Calculated properties

crystal & case & functional & remark & E$_{seg}$ relative to the same defect in bulk TiSi$_{2}$ (negative = bound) [eV] \\
\hline
diffusion of the pair of substitutional S and a vacancy on Si sites along the (011) twin boundary in C54 TiSi2 & axes ordered a < b < c & RPBE & not checked against measurements & -0.60 \\
diffusion of the pair of substitutional As and a vacancy on Si sites along the coincidence interface of C54 TiSi2(001) with Si-terminated 3C-SiC(111) & matched at 3:7 surface cells, rotated by 10.7°, SiC strained by 1.6% and 1%, with a the shortest axis and c the longest & RPBE & the same calculation in r2SCAN missed its lab check; an idealized interface & -1.93 \\
diffusion of the interstitial H along the coincidence interface of C54 TiSi2(001) with bcc Ta(110) & matched at 6:15 surface cells, rotated by 10.7°, Ta strained by 1.6% and 0.2%, with a the shortest axis and c the longest & PBEsol & the same calculation in r2SCAN missed its lab check; an idealized interface & -0.89 \\